Calculated properties

We ran RPBE on Zr6NiTe2 (P-62m) (+2.4% biaxial strain in the (0001) plane) and found that its density of states within about 0.2 eV of the Fermi energy is 0.726 states/eV per atom, its strain energy is 14.49 meV atom⁻¹ and its average in-plane stress (σxx + σyy)/2 (tensile > 0) is 4.145 GPa.
In the lab, unstrained WN (hP2, P-6m2) shows a = 2.9 Å. In the lab, unstrained WN (hexagonal, P-6m2) shows a density of 15940 kg/m³. When delta-WN (P-6m2) (-2.25% biaxial strain in the (0001) plane) is calculated with DFT (PBEsol), the unit cell dimension a is 2.783 Å, the length of lattice vector c is 2.929 Å, the ρ_calc is 16.72 g/cm^3, the mean nearest-neighbour (NN) spacing is 2.174 Å, the minimum first-shell distance around W is 2.174 Å and the longest W–neighbour distance in the first coordination sphere is 2.174 Å.
We ran MACE-MPA-0 (machine-learned potential) on Al2ScGaO6 (Pmma, #51) (Pmma chemical order, 67% hetero-pairs) and found that its average volume per atom is 9.7 A^3/atom.
In experiments on unstrained Ni3Mn (phase not stated), the saturation moment per atom is 1.02 μB. When Ni3Mn (Pm-3m, #221) (cell parameters taken from MnPt3) is calculated with DFT (PBE), the magnetization M is 1.39 μB per atom.